Calculated properties

lanthanum-doped wurtzite Al₀.₆₇Sc₀.₃₃N (16.7% of cation sites), (0001) film under -3% biaxial strain, one quasirandom Al₂₄Sc₁₆La₈N₄₈ supercell, lowest of the unconstrained polarization-reversal paths found, 48 f.u. reversed; r2SCAN+rVV10 (remark: not checked against measurements); energy barrier to polarisation reversal, ΔEb 40.3 meV per formula unit
polar orthorhombic (Pca21) Hf0.5Zr0.5O2 with Ge on 6.25% of the cation sites, stress-free, one quasi-random Hf15Zr15Ge2O64 cell, uniform polarization reversal with oxygen crossing the cation planes, through Pbcm; DFT (LDA) (remark: not checked against measurements); energy barrier to polarisation reversal, ΔEb 149.8 meV per formula unit; total energy change on polarization reversal with the dopant configuration frozen 1.0 meV per formula unit; switched charge density along c divided by two (Ps) 75.1 μC/cm2